{"formula": "α-alumina", "sg": "R-3c, No. 167", "case": "substitutional gallium on the aluminum site, charge -2, Ga relaxed off the site", "xc": "DFT-r2SCAN", "on-site force constant of Ga along the softest direction [eV/Å²]": 5.1, "Ga self-force constant in the principal direction of intermediate stiffness [eV/Å²]": 12.1, "on-site force constant of Ga along the stiffest direction [eV/Å²]": 12.1}
{"formula": "the reaction MoO2(C2H5)F* + H* → MoO2F* + C2H6* on Mo(110)", "xc": "harmonic transition-state theory on rev-vdW-DF2", "remark": "this method missed its lab check on barriers; the saddle is only one stage's, and another may be higher; DFT didn't follow the whole path", "log10 of the forward rate coefficient in s⁻¹ per surface site at 200 °C, for unit coverages of the reactants": 5.4, "log10 of the forward rate coefficient in s⁻¹ per surface site at 300 °C, for unit coverages of the reactants": 6.8, "log10 of the forward rate coefficient in s⁻¹ per surface site at 400 °C, for unit coverages of the reactants": 7.8, "log10(k_rev/s⁻¹) at 300 °C, per site at unit coverages": 7.6}
{"formula": "the gas-phase dissociative ionization e⁻ + Nb(OMe) → Nb⁺ + OCH3 + 2 e⁻", "xc": "PBE0-D3(BJ)//ωB97X-D3(BJ)", "remark": "not checked against measurements; an atom's spin-orbit lowering may be too small", "thermochemical onset at 0 K [eV]": 10.91}
{"formula": "amorphous indium gallium zinc oxide with an atomic ratio of In:Ga:Zn = 2:1:3", "case": "In atom (neighbours O at 2.07, 2.09, 2.16 and 2.51 Å; nearest metal Ga at 2.96 Å; 2.2 Å from the defect) at an O vacancy holding one H (charge 0; as H on metal; the missing O was bonded to 2 In, 1 Ga and 1 Zn; nearest metals Zn at 2.1 Å, In at 2.2 Å, In at 2.2 Å, Ga at 2.2 Å and Zn at 3.4 Å)", "xc": "DFT-r2SCAN", "remark": "a learned potential made the glass; this form is never the stable one in HSE06", "site-projected s spin magnetisation (PAW sphere) [electrons]": 0.045, "α minus β p-electron population in the atom's PAW sphere [electrons]": 0.063, "atomic d spin population ρd within the PAW radius [electrons]": 0.011}